compound	space group	system	method	remark	result
SrZn2Ge2	#139	geometry optimized at the r²SCAN level	HSE06 + Boltzmann transport with a constant mean free path	the same calculation in r2SCAN missed its lab check	295 K ordinary Hall coeff. (low field, B along a, − for electrons, + for holes) 4.28 ×10⁻¹⁰ m³/C; initial slope dρ_H/dB of the ordinary Hall resistivity at 295 K for B ∥ c (negative if electron-like) 1.24 ×10⁻¹⁰ m³/C; low-field ordinary Hall constant at 295 K, averaged over field directions (positive if hole-like) 3.26 ×10⁻¹⁰ m³/C
gaseous TeCl	-	name: tellurium monochloride	ωB97X-D3(BJ)	-	stockholder (Hirshfeld) charge on Te 0.13 e; stockholder (Hirshfeld) charge on Cl -0.13 e; Hirshfeld atomic spin population of tellurium 0.90; Hirshfeld atomic spin population of chlorine 0.10
wurtzite ZnO	P63mc	vacancy of O next to a vacancy of O, charge +1, spin 1/2, about C1 symmetry, nucleus: O with 4 Zn at 1.95 to 1.99 Å, 1.95 Å from the atom with the most spin	DD-PBE0 on HSE06 geometries	this charge is never the stable one	¹⁷O isotropic hyperfine coupling constant -16.2 MHz; anisotropic ¹⁷O hyperfine coupling constant b (A∥ = a + 2b) -3.83 MHz; electric quadrupole interaction constant eQV_zz/h of O-17 -0.80 MHz; integrated spin magnetization in the atom's Voronoi volume 0.024 electrons
O vacancy occupied by a single H atom in amorphous In-Ga-Zn-O (In:Ga:Zn = 1:2:1)	-	averaged over 7 sites with neighbourhood 1 In + 2 Ga	HSE06	a learned potential made the glass; not checked against measurements	reaction energy (eV/H) for vacancy filling from gaseous H2, empty q = 0, filled q = +1, Fermi level pinned at the CBM, negative = favorable -0.28 eV